- CaScPt2Ga2 [P-3m1], Hf substituting for Sc, 1 in 6: LDA DOS within ~0.4 eV of EF 0.583 states/eV per atom
- Pd2AgZn [Fm-3m, No. 225], Pd-site Pt (Pt_Pd), 1 of 16 replaced: optB88-vdW DOS within ~0.4 eV of EF 0.237 states/eV per atom
- Mo10B4AsP [I422]: r²SCAN DOS within ~0.4 eV of EF 0.635 states/eV per atom, VRH shear modulus G 123.1 GPa, VRH Young's modulus 322.2 GPa, excess enthalpy over a mechanical mixture of I4/mcm Mo5B2P and I4/mcm Mo5B2As 1.239 meV atom⁻¹, Poisson's ratio (Hill) 0.309, speed of sound (longitudinal, polycrystalline) 6.975 km/s
- Sc2MoAl3 [R-3m, No. 166], neutral Sc-site vacancy (V_Sc), 24 atoms per supercell: HSE06 DOS within ~0.4 eV of EF 0.509 states/eV per atom
- Zr3AlC2 MAX phase, Zr-site Cd (Cd_Zr) (6-fold site), 1 of 18 replaced: r²SCAN DOS within ~0.4 eV of EF 0.294 states/eV per atom
- IrAg2Zn6 [C2/m]: PBEsol DOS within ~0.4 eV of EF 0.260 states/eV per atom
- Sc8TaSbS4 [Amm2, No. 38]: WC DOS within ~0.4 eV of EF 0.785 states/eV per atom
- Y2PtZn5 [P2_1/m, No. 11], Zn-site Ni (Ni_Zn) (9-fold site), 1 of 20 replaced: PBEsol DOS within ~0.4 eV of EF 0.507 states/eV per atom
- Zr6AuSn2 [P31m, No. 157], neutral Sn self-interstitial (Sn_i), 27 atoms per supercell: SCAN+rVV10 DOS within ~0.4 eV of EF 0.734 states/eV per atom
- Mo10CuRhAl4 [I-42m]: PBEsol DOS within ~0.4 eV of EF 0.616 states/eV per atom, excess enthalpy over a mechanical mixture of P-4m2 Mo5CuAl2 and P-4m2 Mo5RhAl2 -6.150 meV atom⁻¹
- TiSi3TaC5 [P3m1, No. 156], neutral Li interstitial (Li_i), 40 atoms per supercell: LDA DOS within ~0.4 eV of EF 0.203 states/eV per atom
- PtRh2S4 [I41/amd], As substituting for S, 1 in 16: LDA DOS within ~0.4 eV of EF 0.520 states/eV per atom
- Mn5Si3-type Y5Si3, Si-site Zn (Zn_Si), 1 of 12 replaced: HSE12 DOS within ~0.4 eV of EF 0.397 states/eV per atom
- CoAl3 [P-1, No. 2], neutral Co-on-Al antisite defect (Co_Al) (site 1 of 7), 32 atoms per supercell: HSE06 DOS within ~0.4 eV of EF 0.181 states/eV per atom, degree of spin polarisation around EF 2.39 %, M_tot per cell 3.906 μ_B, maximum spin magnetic moment on a single atom 1.794 μ_B
- Y6NiIn2 [P-62m, No. 189], neutral Y-site vacancy (V_Y) (14-fold site), 27 atoms per supercell: HSE06 DOS within ~0.4 eV of EF 0.877 states/eV per atom
- La2Ni3PtSi3Ge [P-4m2, No. 115]: r²SCAN DOS within ~0.4 eV of EF 0.548 states/eV per atom, excess enthalpy over a mechanical mixture of P-4m2 La2Ni3PtGe4 and P-4m2 La2Ni3PtSi4 2.795 meV atom⁻¹